Compound  Space group  Functional  Result
triclinic C16H12Cl2O2  P-1, #2  r2SCAN+rVV10  effective mass of electrons 14.00 m0
monoclinic K2CoCl4F2  C2/m, #12  r2SCAN+U  shortest Co–F distance 1.79 Å; shortest Co–Cl distance 2.25 Å; shortest K–F distance 2.73 Å
tetragonal MgHfPt6  P4/mmm, #123  r²SCAN  Bader partial charge averaged over Mg sites 1.65 e; Bader partial charge averaged over Hf sites 2.00 e; Bader partial charge averaged over Pt sites -0.61 e
orthorhombic NaGaGeTe3  Cmcm, #63  r2SCAN+rVV10  volume per atom 28.8 Å3/atom
Ag6InSb  Pmm2  r²SCAN  L* 85; a* (CIELAB colour) 0.00; CIELAB b* 4; C*ab 4
monoclinic La8CoNi2Ir  P2/m, #10  r²SCAN  real part of the relative permittivity at 633 nm -1.3; imaginary part of the dielectric function at 633 nm 17
monoclinic Ti5Nb2Mo2  C2/m, #12  r²SCAN  unscreened Drude plasma energy 3.23 eV; minimum unscreened plasma energy over polarizations 3.00 eV; lowest plasmon energy 10.26 eV; plasmonic FOM (−Re ε/Im ε) at 633 nm 0.16; solar absorptance αs (opaque) 36 %; visible transmittance T_vis at a film thickness of 10 nm 21 %
rhombohedral K4Au3I  R-3m, #166  r²SCAN  effective mass of electrons 0.42 m0
orthorhombic Mg8RhPd2  Immm, #71  r²SCAN  real part of the relative permittivity at 633 nm -9.7; imaginary part of the dielectric function at 633 nm 12
Mg2FeRuO6  R3  r2SCAN+U  elastic tensor component C15 5.4 GPa
EuYTl2  P4/mmm  r²SCAN  σ_abs/V for a small spherical nanoparticle in water at λ = 400–700 nm 19 μm²/μm³; σ_abs/V for a small spherical nanoparticle in water at λ = 700–1350 nm 5.3 μm²/μm³
Mg6Al7  R-3m  r²SCAN  imaginary part of the interband dielectric function at 3 eV 6.7; imaginary part of the interband dielectric function at 5 eV 1.4